* FeB (iron boride) [Cmcm], (100) facet, film thickness 4.2 Å: PET-OMat-S (machine-learned potential) surface energy γ 3.16 J/m^2
* fluorite-type PtSn2: HSE03 density of states N(E) averaged over approximately E_F ± 0.4 eV 0.295 states/eV per atom
* Ca4Sn3GeN8 [R-3m], neutral He interstitial defect, 32 atoms per supercell, pure elements as reference: PET-OMat-S (machine-learned potential) formation energy 1.67 eV
* TaW3S2Se6 [Pm], neutral Se-site vacancy (site 3 of 6), 24-atom simulation cell: OFR2 (remark: doubtful: the average over energy may be far from the value at the Fermi level itself, and can even change the other way) density of states N(E) averaged over approximately E_F ± 0.4 eV 0.169 states/eV per atom
* Ba2MgMoO6 (barium magnesium molybdenum oxide) [Fm-3m]: DFT-PBEsol bulk elastic modulus 135 GPa
* HfZr12Zn3 intermetallic [P4/mmm], neutral Zr-site vacancy (site 2 of 5), 32-atom simulation cell: HISS density of states N(E) averaged over approximately E_F ± 0.4 eV 0.724 states/eV per atom
* Mn5ZnGa4 intermetallic [P4/mmm]: hybrid DFT (HSE06) spin polarisation near the Fermi level -39.74 %, maximum local spin moment 4.074 μ_B
* Hf3Ta2S3Se7 [P3m1], As dopant on a S site (site 2 of 3), on 1 of 9 sublattice sites: SevenNet-0 (machine-learned potential) (remark: doubtful: it includes the strain energy of another functional's geometry) substitutional energy 1.98 eV
* OsSi2 (osmium silicide) [Cmce], Mn dopant on an Os site (site 2 of 2), on 1 of 8 sublattice sites: DFT-PBEsol substitutional energy 0.47 eV
* K4Sr3CdBi4 intermetallic [I-42m]: DFT (r2SCAN) CBM effective mass 0.16 m₀
* Hf5Sb3 (hafnium antimonide) [Fmmm], neutral native Hf interstitial, 32-atom simulation cell: optPBE-vdW density of states N(E) averaged over approximately E_F ± 0.4 eV 0.584 states/eV per atom
* TiNbZn4 intermetallic [F-43m], neutral Nb-site vacancy, 24-atom simulation cell: vdW-DF3-opt2 density of states N(E) averaged over approximately E_F ± 0.4 eV 0.825 states/eV per atom
* In2Si2P3Br3, sheet: revTPSS (remark: doubtful) VBM depth below vacuum 5.83 eV
* MgTl2Cl4 (magnesium thallium chloride) [C2/m], (100) facet, film thickness 11.6 Å: HISS VBM depth below vacuum 7.35 eV
* TiW2NbO8 (titanium tungsten niobium oxide) [Cmmm]: SevenNet-0 (machine-learned potential) (remark: doubtful: it relaxed to a cell whose proportions differ from the given one's by over 8%) volume per atom 12.1 Å³/atom
* Ir2BiO6 [P-31m]: DFT (LDA) (remark: not the ground state) calculated bandgap 0.00 eV
* Y2PtZn3 intermetallic [Pmm2], neutral Zn-site vacancy (next to 2 Pt and 1 Zn), 24-atom simulation cell: hybrid DFT (HSE06) density of states N(E) averaged over approximately E_F ± 0.4 eV 0.554 states/eV per atom
* CaIr2Zn4 [I4/mmm]: DFT (r2SCAN) length of lattice vector a 6.339 Å, c-axis length 5.439 Å
* Cs2PbCl2At2 [I4/mmm], neutral Cl-site vacancy, 35-atom simulation cell: DFT (r2SCAN) total magnetic moment per cell 1 μ_B, maximum local spin moment 0.144 μ_B
* Zr2AgS4 [Fd-3m], N substituting for S, 1 in 32: PET-OMAD-S (machine-learned potential) substitutional energy 0.21 eV
* Mg2YIn3 [Cmmm]: DFT (r2SCAN) density of states N(E) averaged over approximately E_F ± 0.2 eV 0.397 states/eV per atom
* Sr2CaIr intermetallic [Pnma]: DFT (r2SCAN) length of lattice vector a 7.893 Å, b-axis length 9.844 Å, c-axis length 6.924 Å
* AgHg2InS4 (silver mercury indium sulfide) [Cm], (010) facet, film thickness 6.2 Å: MS-PBEl conduction band minimum below the vacuum level 3.87 eV
* Fr2CdSe2 (francium cadmium selenide) [Ibam], neutral Se-site vacancy, 30-atom simulation cell: hybrid DFT (HSE06) calculated widest DOS gap near the Fermi level E_F 1.600 eV, calculated HOMO-LUMO gap 1.600 eV